Simulation summary

Compound; Symmetry; Functional; Shortest Mn–neighbor distance in the first coordination shell [angstrom]; Distance from Mn to its farthest first-shell neighbor [angstrom]
MnCr2S4; C2/m; GGA-PBEsol; 2.417; 2.452
layered Li2MnO3; C2/m; LDA; 1.873; 1.886
beta-Mn2V2O7; C2/m, no. 12; r²SCAN; 2.057; 2.194
W3MnCo4P4; Pm; GGA-PBEsol; 2.338; 2.534
MnFe3; P2/m, no. 10; GGA-PBEsol; 2.389; 2.413